Task: estimate the r2SCAN on r2SCAN+rVV10 geometries result for a surface Ru atom (bonded to 3 H and 9 Ru, and to N of the adsorbate; 0.3 Å above the adsorbate-free surface's top heavy atom) beside intact adsorbed NO on 1 ML H(fcc)/Ru(0001) (adsorbate coverage of 0.99 per nm²) (remark: a bond of the surface opens).
Answer: Bader charge of Ru (ground state) 0.28 e and Bader charge of Ru (with the core hole, counting its charge) -0.07 e

Q: What does r2SCAN on r2SCAN+rVV10 geometries give for a surface Ru atom (bonded to 6 Al and 4 Ru, and to Cl of the adsorbate; level with the adsorbate-free surface's top heavy atom; one of 2 alike) beside reacted SOCl2 (split into OS (on Al and Ru) and 2 × Cl (on Al and Ru)) on clean RuAl(110) (adsorbate coverage of 1.00 per nm²) (remark: other products may be lower)?
A: The Bader charge of Ru (ground state) is -1.59 e and the Bader charge of Ru (with the core hole, counting its charge) is -1.46 e.